| Crystal | Symmetry | Case | Method | Mean outward shift of the defect site's first shell of neighbours [Å] | Largest shift of a host atom [Å] |
|---|---|---|---|---|---|
| In4Ga3AlP8 | Pm | neutral In-on-Ga antisite (site 2 of 3), 32-atom cell | r2SCAN meta-GGA | 0.128 | 0.162 |
| Ta$_3$Nb$_5$P$_8$ | Cm | neutral antisite P on the Nb sublattice (site 2 of 5), 32-atom host supercell | r2SCAN meta-GGA | 0.011 | 0.100 |
| CaCuZnAl | R3m | neutral antisite Ca on the Al sublattice, 32-atom host supercell | r2SCAN meta-GGA | 0.090 | 0.324 |
| Ra$_2$ScPtO$_6$ | Fm-3m | neutral vacant Pt site, 40-atom host supercell | r2SCAN meta-GGA | 0.180 | 0.180 |
| Y9Al3N2 | P-3m1 | neutral Al-on-N antisite, 28-atom cell | r2SCAN meta-GGA | 0.226 | 0.285 |
| FrCuCl$_3$ | C2/c | neutral vacant Fr site, 30-atom host supercell | r2SCAN meta-GGA | 0.052 | 0.249 |
| CsVF3 | Pm-3m | neutral V vacancy, 40-atom cell | r2SCAN meta-GGA | 0.241 | 0.241 |
| ZrInAl$_2$ | I-4m2 | neutral vacant Zr site, 36-atom host supercell | r2SCAN meta-GGA | -0.057 | 0.170 |
| SiGeO$_4$ | Cmmm | neutral vacant O site (next to 2 Ge and 1 Si), 24-atom host supercell | r2SCAN meta-GGA | -0.074 | 0.168 |
| YInAl$_6$N$_8$ | Pm | neutral vacant N site (site 7 of 8), 32-atom host supercell | r2SCAN meta-GGA | 0.049 | 0.183 |
| In5Ga3P4As4 | R3m | neutral P vacancy (site 2 of 4), 48-atom cell | r2SCAN meta-GGA | -0.065 | 0.727 |
| RuTlTeO$_6$ | P312 | neutral vacant O site, 27-atom host supercell | DFT (PBEsol) | -0.057 | 0.236 |
| LuCuO2 | P63/mmc | neutral Cu-on-Lu antisite, 32-atom cell | HSE06 hybrid DFT | -0.100 | 0.114 |
| Ba3ZnO4 | R-3c | neutral Ba-on-Zn antisite, 32-atom cell | r2SCAN meta-GGA | 0.219 | 0.298 |
| SrGeSe$_3$ | C2/m | neutral antisite Ge on the Sr sublattice, 30-atom host supercell | r2SCAN meta-GGA | 0.009 | 0.234 |
| W$_5$Mo$_7$ | P2/m | neutral vacant W site (site 4 of 4), 24-atom host supercell | r2SCAN meta-GGA | -0.019 | 0.032 |
| Ti$_2$Rh$_9$Cu | P4/mmm | neutral vacant Rh site (site 1 of 4), 48-atom host supercell | r2SCAN meta-GGA | -0.024 | 0.033 |
| In$_3$Ga$_3$Se$_8$ | R-3m | neutral vacant Ga site (6-fold site), 28-atom host supercell | r2SCAN meta-GGA | -0.003 | 0.366 |
| Rb$_2$TeSe$_2$ | Cc | neutral vacant Rb site (7-fold site), 30-atom host supercell | r2SCAN meta-GGA | 0.081 | 0.293 |
| Ga3AlP3As | Pm | neutral P vacancy (next to 4 Ga), 32-atom cell | r2SCAN meta-GGA | -0.150 | 0.724 |
| In$_6$PAs$_5$ | R3 | neutral antisite As on the P sublattice, 48-atom host supercell | r2SCAN meta-GGA | 0.063 | 0.066 |
| MgCd6ZnSe8 | P-42m | neutral Cd vacancy (site 2 of 3), 32-atom cell | r2SCAN meta-GGA | -0.108 | 0.150 |
| FeCoNiAl | F-43m | neutral Al-on-Fe antisite, 32-atom cell | r2SCAN meta-GGA | 0.016 | 0.023 |
| In2GaAs2Sb | Pmm2 | neutral As vacancy (site 1 of 4), 24-atom cell | r2SCAN meta-GGA | -0.143 | 0.757 |
| Cu$_2$InAlO$_4$ | Pmma | neutral vacant In site, 32-atom host supercell | r2SCAN meta-GGA | 0.084 | 0.121 |
| In$_6$P$_5$Sb | P3m1 | neutral vacant P site (site 3 of 5), 36-atom host supercell | r2SCAN meta-GGA | -0.302 | 0.327 |
| AgH2SO5 | P-1 | neutral H vacancy (site 1 of 2), 36-atom cell | r2SCAN meta-GGA | 0.083 | 0.252 |
| K$_2$LiSb | Cmcm | neutral vacant Sb site, 32-atom host supercell | r2SCAN meta-GGA | 0.069 | 0.145 |
| Sn$_2$S$_3$Te | P1 | neutral vacant Te site (site 2 of 2), 24-atom host supercell | r2SCAN+D3(BJ) | -0.004 | 0.552 |
| Sb$_{10}$Se$_3$ | R-3m | neutral vacant Sb site (site 2 of 5), 52-atom host supercell | r2SCAN+D3(BJ) | -0.184 | 0.445 |
| Ra$_2$CuPoO$_6$ | Fm-3m | neutral vacant Cu site, 40-atom host supercell | r2SCAN meta-GGA | 0.141 | 0.141 |
| Cu$_3$NbSe$_3$Te | R3m | neutral vacant Se site, 32-atom host supercell | r2SCAN meta-GGA | -0.060 | 0.139 |